Within r2SCAN shifted to the HSE06 gap, CaPaNb$_2$O$_8$ (I$\bar{4}$, #82) is found to have a RI (long-wavelength limit) of 2.15, an optical dielectric constant of 4.61, an index of refraction n for 589 nm light of 2.36, a long-wavelength birefringence of 0.077, a double refraction for 589 nm light of 0.135 and a direct optical absorption onset E$_{onset}$ at 1 μm⁻¹ of 2.06 eV. Fr$_3$(HSeO$_4$)(SeO$_4$) (Cm, #8) was studied in r2SCAN shifted to the HSE06 gap, where its RI (long-wavelength limit) equals 1.65, its optical dielectric constant equals 2.73, its index of refraction n for 589 nm light equals 1.67, its long-wavelength birefringence equals 0.041, its double refraction for 589 nm light equals 0.043 and its Abbe no. equals 58. Within r2SCAN+rVV10 shifted to the HSE06 gap, C$_{11}$H$_{12}$O$_3$ (C2, #5) is found to have a RI (long-wavelength limit) of 1.80, an optical dielectric constant of 3.23, an index of refraction n for 589 nm light of 1.86, a long-wavelength birefringence of 0.407, a double refraction for 589 nm light of 0.475 and an Abbe no. of 18. Within r2SCAN shifted to the HSE06 gap, BaSn$_2$IF$_5$ (Pmma, #51) is found to have a RI (long-wavelength limit) of 2.02, an optical dielectric constant of 4.06, an index of refraction n for 589 nm light of 2.11, a long-wavelength birefringence of 0.165, a double refraction for 589 nm light of 0.227 and an Abbe no. of 14. K$_2$MgNp$_2$Se$_6$ (C2/m, #12) was studied in r2SCAN+rVV10 shifted to the HSE06 gap, where its RI (long-wavelength limit) equals 2.28, its optical dielectric constant equals 5.18, its index of refraction n for 589 nm light equals 2.44, its long-wavelength birefringence equals 0.221, its double refraction for 589 nm light equals 0.317 and its direct optical absorption onset E$_{onset}$ at 1 μm⁻¹ equals 2.63 eV. C$_{10}$H$_6$N$_2$O$_6$Re$_2$ (P2$_1$/m, #11) was studied in r2SCAN+rVV10 shifted to the HSE06 gap, where its RI (long-wavelength limit) equals 2.04, its optical dielectric constant equals 4.15, its index of refraction n for 589 nm light equals 2.17, its long-wavelength birefringence equals 0.255, its double refraction for 589 nm light equals 0.376 and its Abbe no. equals 7.5. Within r2SCAN+rVV10 shifted to the HSE06 gap, Cs$_6$Au$_2$Br$_3$Cl (C2/m, #12) is found to have a RI (long-wavelength limit) of 1.79, an optical dielectric constant of 3.20, an index of refraction n for 589 nm light of 1.85, a long-wavelength birefringence of 0.003, a double refraction for 589 nm light of 0.008 and an Abbe no. of 16. Within r2SCAN shifted to the HSE06 gap, RbNaHgF$_6$ (P312, #149) is found to have a RI (long-wavelength limit) of 1.63, an optical dielectric constant of 2.66, an index of refraction n for 589 nm light of 1.72, a long-wavelength birefringence of 0.036, a double refraction for 589 nm light of 0.048 and an Abbe no. of 8.6.